According to DFT-r2SCAN, an O atom (bonded to 1 In, 1 Ga and 2 Zn; to 1 In, 1 Ga and 1 Zn without the defect; 3.05 Å from the defect) at an O vacancy (charge +2; the missing O was bonded to 2 In and 1 Ga; nearest metals Ga at 2.0 Å, In at 2.4 Å, Zn at 2.8 Å, Ga at 2.8 Å and In at 2.8 Å) in amorphous InGaZnO4 of low density (4.75 g/cm³) (remark: not checked against measurements; a learned potential made the glass; includes a lasting rearrangement of the glass; without the cell's charged background, about 0.2 eV higher per unit of positive charge; with the core hole its sign may differ) has an O 1s binding energy shift in the initial-state approximation, relative to the O mean in the pristine film of 0.80 eV and a defect-induced initial-state shift in the O 1s binding energy of the same atom of 0.58 eV.